Compound	Space group	Theory	Remark	Enthalpy of mixing ΔH_mix from the P1 end members Na3Cu3P2S8 and Na3Cu3P2Se8 [meV/atom]
Na3Cu3P2Se7S	No. 1	PBEsol+D3	doubtful: it includes the strain energy of another functional's geometry	-5.165
Na3Cu3P2Se2S6	No. 1	PBEsol	-	1.392